| crystal | symmetry | functional | remark | density of states within about 0.4 eV of the Fermi energy [states/eV per atom] | spin polarization ratio near the Fermi energy [%] | largest atomic spin magnetic moment [μ_B] |
|---|---|---|---|---|---|---|
| Mn2CoIn | F-43m | PBEsol | doubtful | 0.735 | 19.18 | 3.101 |